Simulation summary

Formula  Space group  Case  Theory  Remark  Result
rutile TiO2  No. 136  Zn substituting for Ti, charge -1, spin 1/2, about Cs symmetry, nucleus: Ti with 6 O at 1.85 to 2.09 Å, 2.09 Å from the atom with the most spin  PBEsol on HSE06 geometries  this charge is never the stable one  isotropic HFCC of titanium-47 2.00 MHz; A_dip(⁴⁷Ti) (A∥ = A_iso + 2A_dip) -0.19 MHz; C_Q(⁴⁷Ti) -4.95 MHz; atomic spin population (Voronoi partitioning) -0.023 electrons
ferroelectric orthorhombic HfO2  -  N substituting for O next to Ti substituting for Hf, charge 0, spin 1/2, on the O site with 3 Hf at a mean 2.10 Å, about C1 symmetry, nucleus: Ti with 1 N at 1.94 Å and 6 O at 2.03 to 2.28 Å, part of the defect, 1.94 Å from the atom with the most spin  HSE06  transition-metal guests' couplings missed their lab check; this charge is never the stable one; the electron may be partly the host's own  isotropic HFCC of titanium-47 4.56 MHz; A_dip(⁴⁷Ti) (A∥ = A_iso + 2A_dip) 0.36 MHz
wurtzite AlN  -  Ge substituting for Al next to Ti substituting for Al, charge +1, spin 1/2, about Cs symmetry, nucleus: Ti with 4 N at 1.95 to 2.11 Å, part of the defect and with the most spin  DD-PBE0 on HSE06 geometries  transition-metal guests' couplings missed their lab check; much of the isotropic part may be the PAW potential's error; the orbital term is left out, and may be large  isotropic HFCC of titanium-47 36.5 MHz